DFT results

Formula & Symmetry & System & Functional & Substitution energy E$_{sub}$ [eV] \\
\hline
tetragonal MnTaTi$_2$ & P4/mmm & Zr incorporated on the Ti sublattice, on 1 of 16 sublattice sites & hybrid DFT (HSE06) & 0.67 \\